C$_{7}$H$_{5}$CdN$_{3}$S$_{2}$ [P2$_{1}$/c, #14] by r2SCAN+rVV10 → elastic constant C$_{44}$ 4.9 GPa, elastic constant C$_{55}$ 5.5 GPa, elastic constant C$_{66}$ 9.0 GPa, elastic constant C$_{15}$ -0.6 GPa, elastic constant C$_{25}$ -1.3 GPa, elastic constant C$_{35}$ 0.4 GPa
CN$_{2}$Ta$_{6}$ [P-31m, #162] by r²SCAN → elastic constant C$_{11}$ 468 GPa, elastic constant C$_{12}$ 205 GPa, elastic constant C$_{13}$ 206 GPa, elastic constant C$_{33}$ 492 GPa, elastic constant C$_{44}$ 163 GPa, elastic constant C$_{15}$ -44.0 GPa
InPt$_{2}$Se$_{3}$ [P-3m1, #164] by r²SCAN → elastic constant C$_{11}$ 125 GPa, elastic constant C$_{12}$ 46.0 GPa, elastic constant C$_{13}$ 32.0 GPa, elastic constant C$_{33}$ 49.7 GPa, elastic constant C$_{44}$ 26.7 GPa, elastic constant C$_{14}$ 14.9 GPa
MnO$_{9}$P$_{3}$ [Cc, #9] by r2SCAN+U → elastic constant C$_{11}$ 138 GPa, elastic constant C$_{12}$ 26.0 GPa, elastic constant C$_{13}$ 13.4 GPa, elastic constant C$_{22}$ 116 GPa, elastic constant C$_{23}$ 37.2 GPa, elastic constant C$_{33}$ 81.7 GPa
PtSiTb [Pnma, #62] by r²SCAN → elastic constant C$_{11}$ 199 GPa, elastic constant C$_{12}$ 80.1 GPa, elastic constant C$_{13}$ 93.1 GPa, elastic constant C$_{22}$ 252 GPa, elastic constant C$_{23}$ 124 GPa, elastic constant C$_{33}$ 218 GPa
Eu$_{3}$Ga$_{2}$ [C2/c, #15] by r²SCAN → elastic constant C$_{46}$ 1.1 GPa
Cu$_{2}$NiSr [R3m, #160] by r²SCAN → elastic constant C$_{11}$ 164 GPa, elastic constant C$_{12}$ 59.2 GPa, elastic constant C$_{13}$ 22.5 GPa, elastic constant C$_{33}$ 107 GPa, elastic constant C$_{44}$ 12.3 GPa, elastic constant C$_{14}$ 4.9 GPa
GaInSe$_{3}$ [Cc, #9] by r2SCAN+rVV10 → elastic constant C$_{44}$ 13.2 GPa, elastic constant C$_{55}$ 20.9 GPa, elastic constant C$_{66}$ 19.4 GPa, elastic constant C$_{15}$ 9.2 GPa, elastic constant C$_{25}$ -6.5 GPa, elastic constant C$_{35}$ 4.3 GPa
GeMnNi$_{4}$ [C2/m, #12] by r²SCAN → elastic constant C$_{46}$ -5.7 GPa
AgCu$_{7}$ [Pmmm, #47] by r²SCAN → elastic constant C$_{44}$ 90.4 GPa, elastic constant C$_{55}$ 37.4 GPa, elastic constant C$_{66}$ 89.2 GPa
Al$_{13}$Co$_{4}$ [C2/m, #12] by r²SCAN → elastic constant C$_{44}$ 64.8 GPa, elastic constant C$_{55}$ 96.9 GPa, elastic constant C$_{66}$ 74.6 GPa, elastic constant C$_{15}$ -17.8 GPa, elastic constant C$_{25}$ 9.5 GPa, elastic constant C$_{35}$ 30.4 GPa
Cu$_{4}$Si$_{4}$Y$_{3}$ [Immm, #71] by r²SCAN → elastic constant C$_{44}$ 70.9 GPa, elastic constant C$_{55}$ 82.0 GPa, elastic constant C$_{66}$ 98.9 GPa
Rb2SbF5 [Cmcm] by r²SCAN → elastic constant C$_{44}$ 8.0 GPa, elastic constant C$_{55}$ 24.0 GPa, elastic constant C$_{66}$ 13.7 GPa
Ir$_{2}$Nb$_{3}$V$_{3}$ [R32, #155] by r²SCAN → elastic constant C$_{11}$ 388 GPa, elastic constant C$_{12}$ 159 GPa, elastic constant C$_{13}$ 177 GPa, elastic constant C$_{33}$ 364 GPa, elastic constant C$_{44}$ 136 GPa, elastic constant C$_{14}$ 29.9 GPa
Nb5Bi4 [I4/m] by r²SCAN → elastic constant C$_{16}$ -0.5 GPa
Ba3Nb2O7 [I4/mmm] by r²SCAN → elastic constant C$_{11}$ 281 GPa, elastic constant C$_{12}$ 81.7 GPa, elastic constant C$_{13}$ 81.1 GPa, elastic constant C$_{33}$ 232 GPa, elastic constant C$_{44}$ 52.0 GPa, elastic constant C$_{66}$ 72.2 GPa